Within r2SCAN, V2MgO5 (space group No. 63) is found to have a magnitude of the largest tight-binding hopping matrix element of the frontier d bands of 0.101 eV, a spread in frontier d-orbital energies εd of 0.00 eV, a W (frontier d band) of 1.05 eV and a dimensionality of the network of ions linked by large transfer integrals of 2. Ru2NaP2 (space group No. 139) (no spin) was studied in r2SCAN, where its bulk modulus equals 102 GPa. LiOsWO6 (space group P321) (compare: mixture) was studied in LDA, where its V0 (LDA) equals 9.93 Å3/atom, its energy of formation ΔEf (DFT-LDA) equals -2.024 eV per atom and its highest LDA on-site magnetic moment equals 0.00 μ_B. SnCr3Li2O8 (space group No. 166) was studied in r2SCAN, where its volume per atom equals 10.6 Å3/atom.